{"formula": "Sc2AlIn3N6", "sg": "P31m", "xc": "PBEsol", "enthalpy of formation [eV atom⁻¹]": -0.82}
{"formula": "tetragonal Ge1 Pd1 Pt1", "sg": "P4/nmm", "case": "(100) surface, 5.7 Å thick film", "xc": "r²SCAN+SOC", "WF [eV]": 4.87}
{"formula": "rhombohedral Bi2 Cu1 Fe1 O6", "sg": "R3", "xc": "HSE06", "remark": "not the ground state; doubtful", "calculated width of the largest electronic gap close to EF [eV]": 1.166, "calculated highest occupied to lowest unoccupied eigenvalue gap [eV]": 1.166, "max. atomic spin moment ms [μB]": 4.018}
{"formula": "monoclinic Bi1 Lu1 O4", "sg": "P2/c", "case": "(001) surface, 8.1 Å thick film", "xc": "PBEsol", "mean NN distance [Å]": 2.060, "distance between the top and bottom atomic planes of the slab [Å]": 7.492, "minimum atomic pair distance r_min [Å]": 2.015}
{"formula": "Ca5Se4Te", "sg": "I4/m", "xc": "PBEsol+D3", "remark": "doubtful", "conduction-band effective mass [m₀]": 0.37}
{"formula": "vacancy-ordered double perovskite Rb2TeI6", "sg": "P4/mnc", "case": "neutral I vacancy (5-fold site), 36-atom cell, from the pure elements", "xc": "PET-OMat-S (machine-learned potential)", "formation enthalpy [eV]": 1.07}
{"formula": "Ag2MnSnS4", "sg": "I-4", "case": "Ge substituting for Sn, 1 in 4", "xc": "PBEsol", "total magnetic moment per cell [μB]": 0.000, "max. atomic spin moment ms [μB]": 3.982}
{"formula": "trigonal tantalum digermanide", "sg": "P3212", "case": "Mo_Ta defect, 1 out of 9", "xc": "r²SCAN", "D(E) averaged from about 0.4 eV below to about 0.4 eV above EF [states/eV per atom]": 0.299}
{"formula": "orthorhombic Cd1 Pb1 Rb2", "sg": "Cmcm", "case": "Sb_Pb defect, 1 out of 8", "xc": "HSE06", "calculated width of the largest electronic gap close to EF [eV]": 0.274, "calculated highest occupied to lowest unoccupied eigenvalue gap [eV]": 0.000}
{"formula": "alpha-Cu3V2O8", "sg": "P-1", "case": "(001) surface, 6.1 Å film", "xc": "PBEsol", "magnetization M [μB per atom]": 0.08}
{"formula": "monoclinic yttrium niobate", "case": "Ru_Nb defect, 1 out of 4", "xc": "PBEsol", "total magnetic moment per cell [μB]": 1, "max. atomic spin moment ms [μB]": 0.613}
{"formula": "trigonal C1 Sc1 Sn1 Zr1", "sg": "P-3m1", "case": "Nb_Sc defect, 1 out of 8", "xc": "r²SCAN", "energy of substitution [eV]": 0.34}